| Crystal | Space group | Functional | θ_D from the mean sound velocity [K] |
|---|---|---|---|
| tetragonal ZrK2F4Br2 | I4/mmm | LDA | 152.5 |